Simulation summary

TiTaCu2Ge4 [P4mm] by AM05 -> density of states within about 0.2 eV of the Fermi level 0.205 states/eV per atom
Zr4In2BN [P-3m1] by vdW-DF3-opt2 -> density of states within about 0.2 eV of the Fermi level 0.432 states/eV per atom